Simulation summary

ScPtNiGa(10-10) surface (P6_3mc, hexagonal), 10.8 Å film by optPBE-vdW (remark: doubtful: it includes the strain energy of another functional's geometry) → γ_surf 1.87 J/m^2
Mn9SiGe2 (P-3m1) by r²SCAN+rVV10 → formation enthalpy -0.14 eV per atom